First-principles data

r2SCAN gives Cr5MnRh6 (space group Cmmm, orthorhombic) a mean Bader charge (Cr) of 0.82 e, a mean Bader charge (Mn) of 0.69 e and a mean Bader charge (Rh) of -0.80 e.

r²SCAN+rVV10 gives PtUSe4 (space group P2/m) a mean Bader charge (Pt) of 0.05 e, a mean Bader charge (U) of 1.92 e and a mean Bader charge (Se) of -0.49 e.

r2SCAN gives YMn3B2 (space group P6/mmm, hexagonal) a mean Bader charge (Y) of 1.58 e, a mean Bader charge (Mn) of 0.21 e and a mean Bader charge (B) of -1.10 e.

r²SCAN+rVV10 gives C12H9ClN4OS (space group P-1, triclinic) a mean Bader charge (C) of 0.41 e, a mean Bader charge (H) of 0.19 e, a mean Bader charge (O) of -1.19 e, a mean Bader charge (N) of -1.31 e, a mean Bader charge (S) of 0.09 e and a mean Bader charge (Cl) of -0.25 e.

r2SCAN predicts that ZrNi12In3 (space group P4/mmm, tetragonal) has a mean Bader charge (Zr) of 1.57 e, a mean Bader charge (Ni) of -0.27 e and a mean Bader charge (In) of 0.54 e.

r²SCAN+rVV10 predicts that KPdPS4 (space group P42/mnm, tetragonal) has a mean Bader charge (K) of 0.85 e, a mean Bader charge (Pd) of 0.40 e, a mean Bader charge (P) of 1.59 e and a mean Bader charge (S) of -0.71 e.

r2SCAN gives Ca3Ni2Pt7 (space group R-3m, rhombohedral) a mean Bader charge (Ca) of 1.44 e, a mean Bader charge (Ni) of 0.19 e and a mean Bader charge (Pt) of -0.67 e.

r2SCAN gives Ni3AuGa2 (space group P4/mmm, tetragonal) a mean Bader charge (Ni) of -0.14 e, a mean Bader charge (Au) of -0.36 e and a mean Bader charge (Ga) of 0.38 e.

r2SCAN predicts that CaLaPtGa (space group Amm2, orthorhombic) has a mean Bader charge (Ca) of 1.34 e, a mean Bader charge (La) of 1.40 e, a mean Bader charge (Pt) of -1.83 e and a mean Bader charge (Ga) of -0.91 e.

r²SCAN+rVV10 gives C8H6Br4 (space group P-1, triclinic) a mean Bader charge (C) of -0.01 e, a mean Bader charge (H) of 0.09 e and a mean Bader charge (Br) of -0.11 e.

r²SCAN+rVV10 gives C11H12Cl3N2O2PS (space group P-1, triclinic) a mean Bader charge (C) of 0.10 e, a mean Bader charge (H) of 0.12 e, a mean Bader charge (P) of 3.44 e, a mean Bader charge (O) of -1.53 e, a mean Bader charge (N) of -1.32 e and a mean Bader charge (S) of 0.35 e.

r²SCAN+rVV10 predicts that PuIBrCl (space group Imm2, orthorhombic) has a mean Bader charge (Pu) of 1.92 e, a mean Bader charge (I) of -0.56 e, a mean Bader charge (Br) of -0.64 e and a mean Bader charge (Cl) of -0.71 e.

r²SCAN+rVV10 gives C30H32Cl2Cu2N6O2S2 (space group C2/m) a mean Bader charge (N) of -1.32 e, a mean Bader charge (H) of 0.08 e, a mean Bader charge (Cu) of 0.72 e, a mean Bader charge (C) of 0.17 e, a mean Bader charge (O) of -1.34 e and a mean Bader charge (S) of 1.36 e.

r2SCAN gives SrAl2O(BO3)2 (space group R-3c, rhombohedral) a mean Bader charge (Sr) of 1.69 e, a mean Bader charge (Al) of 2.58 e, a mean Bader charge (B) of 2.43 e and a mean Bader charge (O) of -1.67 e.

r2SCAN predicts that MnCoZn4 (space group C2/m, monoclinic) has a mean Bader charge (Mn) of 0.52 e, a mean Bader charge (Co) of -0.11 e and a mean Bader charge (Zn) of -0.10 e.

r2SCAN predicts that Sr2Au4Zn3Al (space group P-4m2) has a mean Bader charge (Sr) of 1.45 e, a mean Bader charge (Au) of -1.31 e, a mean Bader charge (Zn) of 0.29 e and a mean Bader charge (Al) of 1.46 e.

r²SCAN+U predicts that Li4Nb3V3Sb2O16 (space group Cm, monoclinic) has a mean Bader charge (Li) of 0.91 e, a mean Bader charge (Nb) of 2.61 e, a mean Bader charge (V) of 1.82 e, a mean Bader charge (Sb) of 2.00 e and a mean Bader charge (O) of -1.31 e.

r2SCAN predicts that Tl3Sc3HfS8 (space group R-3m, rhombohedral) has a mean Bader charge (Tl) of 0.66 e, a mean Bader charge (Sc) of 1.88 e, a mean Bader charge (Hf) of 2.26 e and a mean Bader charge (S) of -1.23 e.

r2SCAN gives Sr2Y3Sn4 (space group P21/c, monoclinic) a mean Bader charge (Sr) of 1.34 e, a mean Bader charge (Y) of 1.54 e and a mean Bader charge (Sn) of -1.83 e.

r2SCAN gives Y3InGa3 (space group C2/m, monoclinic) a mean Bader charge (Y) of 1.52 e, a mean Bader charge (In) of -0.61 e and a mean Bader charge (Ga) of -1.32 e.

r2SCAN gives BaZrF6 (space group R-3, rhombohedral) a mean Bader charge (Ba) of 1.78 e, a mean Bader charge (Zr) of 2.87 e and a mean Bader charge (F) of -0.78 e.

r²SCAN+rVV10 predicts that HgInSeCl (space group P3m1, trigonal) has a mean Bader charge (Hg) of 0.04 e, a mean Bader charge (In) of 1.26 e, a mean Bader charge (Se) of -0.72 e and a mean Bader charge (Cl) of -0.57 e.

r²SCAN+rVV10 gives Ag5MnBr12 (space group C2/m, monoclinic) a mean Bader charge (Ag) of 0.64 e, a mean Bader charge (Mn) of 1.40 e and a mean Bader charge (Br) of -0.38 e.

r2SCAN gives Ra2BiCmO6 (space group C2/m, monoclinic) a mean Bader charge (Ra) of 1.62 e, a mean Bader charge (Bi) of 2.52 e, a mean Bader charge (Cm) of 2.10 e and a mean Bader charge (O) of -1.31 e.

r2SCAN gives KCoTiSe3 (space group P21/m, monoclinic) a mean Bader charge (K) of 0.82 e, a mean Bader charge (Co) of 0.48 e, a mean Bader charge (Ti) of 1.69 e and a mean Bader charge (Se) of -1.00 e.

r2SCAN predicts that Cu3Au4Al2 (space group C2/m, monoclinic) has a mean Bader charge (Cu) of 0.14 e, a mean Bader charge (Au) of -1.03 e and a mean Bader charge (Al) of 1.85 e.

r2SCAN gives BaCu4SbP2 (space group P4/mmm, tetragonal) a mean Bader charge (Ba) of 1.36 e, a mean Bader charge (Cu) of 0.16 e, a mean Bader charge (Sb) of -0.08 e and a mean Bader charge (P) of -0.95 e.

r2SCAN gives La2VPt3Si4 (space group P-4m2, tetragonal) a mean Bader charge (La) of 1.60 e, a mean Bader charge (V) of 0.87 e, a mean Bader charge (Pt) of -1.81 e and a mean Bader charge (Si) of 0.34 e.

r2SCAN predicts that LaY5Al4 (space group P4/mmm, tetragonal) has a mean Bader charge (La) of -0.18 e, a mean Bader charge (Y) of 1.20 e and a mean Bader charge (Al) of -1.46 e.

r2SCAN gives half-Heusler ScPtBi a mean Bader charge (Sc) of 1.64 e, a mean Bader charge (Pt) of -1.60 e and a mean Bader charge (Bi) of -0.04 e.

r²SCAN+rVV10 gives HoTe3 (space group Cmcm, orthorhombic) a mean Bader charge (Ho) of 1.74 e and a mean Bader charge (Te) of -0.58 e.

r²SCAN+rVV10 gives Au3Bi2Sb2 (space group C2/m, monoclinic) a mean Bader charge (Au) of -0.59 e, a mean Bader charge (Bi) of 0.58 e and a mean Bader charge (Sb) of 0.31 e.